SCAN predicts that monoclinic SnPb5Si4Ge2 in Cm (remark: doubtful: it includes the strain energy of another functional's geometry) has a formation energy referenced to the Imm2 phases of Sn3Si2Ge and Pb3Si2Ge of 15.06 meV/atom.